1. 4H-silicon carbide [P6<sub>3</sub>mc, no. 186], P dopant on a C site adjacent to a P dopant on a Si site (PC–PSi), hk pair with h on the C sublattice and k on the Si sublattice, net magnetic moment 1 μB when the charge is +1 and 0 μB when it is 0: DFT-r2SCAN (remark: one charge is never the lowest (negative U); such values missed their lab check) FWHM at 0 K of the luminescence from hole capture by a centre of charge 0 0.51 eV
2. wurtzite aluminum nitride [P6<sub>3</sub>mc, no. 186], Zn dopant on an Al site adjacent to a vacancy on the Al sublattice (ZnAl–VAl), net magnetization 2 μB (q = -2), 1 μB (q = -3), metastable geometry for q = -3: DFT-HSE06 (remark: the pair isn't bound at some charges; such values missed their lab check) spectral width of the emission at T = 0 K (e⁻ capture, initial q = -2) 0.57 eV, FWHM at 0 K of the luminescence from hole capture by a centre of charge -3 0.49 eV
3. monoclinic HfO2 [P21/c], W on Hf's site next to a vacancy of O, on the O site with 3 Hf neighbours at a mean 2.08 Å, net spin 3 μB at charge -1 and 2 μB at charge -2: DD-r2SCAN (remark: the spin is unsure; the host also self-traps holes; such values missed their lab check) FWHM at 0 K of the luminescence from hole capture by a centre of charge -2 0.49 eV
4. β-silicon nitride, Si on the N site adjacent to the H interstitial (Si<sub>N</sub>–H<sub>i</sub>), N site surrounded by 3 Si atoms averaging 1.74 Å away, m<sub>tot</sub>(q = -1) = 1 μB, m<sub>tot</sub>(q = -2) = 0 μB, q = -1 not in its ground-state configuration: DFT-r2SCAN (remark: one charge is never the lowest (negative U); the pair isn't bound at some charges; such values missed their lab check) FWHM at 0 K of the luminescence from hole capture by a centre of charge -2 0.53 eV
5. InGaZnO<sub>4</sub> (IGZO) [P2/m, no. 10], Al dopant on a Ga site adjacent to a vacancy on the Zn sublattice (AlGa–VZn), cation-ordered structure, total magnetic moment 1 μB for q = -1 and 0 μB for q = -2: HISS (remark: one charge is never the lowest (negative U); such values missed their lab check) spectral width of the emission at T = 0 K (e⁻ capture, initial q = -1) 0.51 eV
6. beta-gallium oxide, Mg dopant on a Ga site adjacent to a vacancy on the Ga sublattice (MgGa–VGa), first Ga site 4-coordinate by O, mean 1.84 Å, second Ga site 6-coordinate by O, mean 2.00 Å, spin-only moments 2 μB (charge -2) and 1 μB (charge -3), charge -2 in a higher-lying local minimum: DFT-HSE06 (remark: the pair isn't bound at some charges; an unsure charge correction; its two charges lie on unlike sites; such values missed their lab check) spectral width of the emission at T = 0 K (e⁻ capture, initial q = -2) 0.59 eV
7. diamond cubic silicon [Fd-3m, no. 227], substitutional Au adjacent to the Li interstitial (Au<sub>Si</sub>–Li<sub>i</sub>), net spin moment: 2 μB for charge 0, 1 μB for charge -1: DFT-HSE06 (remark: the spin is unsure; such values missed their lab check) FWHM at 0 K of the luminescence from hole capture by a centre of charge -1 0.10 eV
8. rutile titanium dioxide, Mo dopant on a Ti site (MoTi), net spin moment: 0 μB for charge +2, 1 μB for charge +1: DFT-HSE06 (remark: depends on the cell's size; the host also self-traps holes; such values missed their lab check) FWHM at 0 K of the luminescence from hole capture by a centre of charge +1 0.49 eV
9. cubic gallium arsenide, Mo interstitial (Mo<sub>i</sub>), net spin moment: 1 μB for charge +1, 0 μB for charge 0: DFT-HSE06 (remark: such values missed their lab check) spectral width of the emission at T = 0 K (e⁻ capture, initial q = +1) 0.11 eV, FWHM at 0 K of the luminescence from hole capture by a centre of charge 0 0.12 eV
10. wurtzite gallium nitride, P dopant on a N site adjacent to a vacancy on the Ga sublattice (PN–VGa), net spin moment: 1 μB for charge -2, 0 μB for charge -3: DD-r2SCAN (remark: the same atoms are lower as another defect; such values missed their lab check) FWHM at 0 K of the luminescence from hole capture by a centre of charge -3 0.35 eV
11. diamond (carbon), B–vacancy pair (BC–VC), net spin moment: 2 μB for charge -1, 1 μB for charge -2: DFT-HSE06 (remark: the pair isn't bound at some charges; such values missed their lab check) spectral width of the emission at T = 0 K (e⁻ capture, initial q = -1) 0.22 eV, FWHM at 0 K of the luminescence from hole capture by a centre of charge -2 0.27 eV
12. HfZrO4 [Pc], C on O's site next to interstitial H, on the O site with 2 Hf + 1 Zr neighbours at a mean 2.11 Å, net spin 1 μB at charge +2 and 0 μB at charge +1, in a metastable form at charge +1: DD-r2SCAN (remark: it has rearranged away from the named sites; one charge is never the lowest (negative U); such values missed their lab check) spectral width of the emission at T = 0 K (e⁻ capture, initial q = +2) 0.56 eV
13. monoclinic zirconia, Pd dopant on a Zr site (PdZr), net magnetization 1 μB (q = -1), 0 μB (q = -2), metastable geometry for q = -2: DFT-HSE06 (remark: a lower electronic state was found; such values missed their lab check) spectral width of the emission at T = 0 K (e⁻ capture, initial q = -1) 0.54 eV
14. α-alumina, Ge dopant on an Al site (GeAl), net spin moment: 0 μB for charge +1, 1 μB for charge 0: DD-r2SCAN (remark: one charge is never the lowest (negative U); such values missed their lab check) FWHM at 0 K of the luminescence from hole capture by a centre of charge 0 0.91 eV
15. alpha-quartz silica [P3<sub>2</sub>21, no. 154], oxygen divacancy (VO–VO), net magnetization 1 μB (q = +1), 0 μB (q = 0), metastable geometry for q = 0: HISS (remark: one charge is never the lowest (negative U); such values missed their lab check) spectral width of the emission at T = 0 K (e⁻ capture, initial q = +1) 0.66 eV, FWHM at 0 K of the luminescence from hole capture by a centre of charge 0 0.67 eV
16. rutile germanium dioxide [P4<sub>2</sub>/mnm, no. 136], Co dopant on a Ge site (CoGe), net magnetization 2 μB (q = -1), 3 μB (q = -2), metastable geometry for q = -1: HISS (remark: a lower electronic state was found; such values missed their lab check) FWHM at 0 K of the luminescence from hole capture by a centre of charge -2 0.68 eV